Formula & Theory & Remark & Formation energy [eV] \\
\hline
threefold vacancy beside Sn and Sc in HfO2 at Δμ(O) = −3 eV & hybrid DFT (HSE06) & Fermi level 2 eV below the conduction edge & 1.77 \\